Calculated properties

* Li$_4$VO$_4$F (P2$_1$): HSE06 calculated VBM–CBM gap 5.87 eV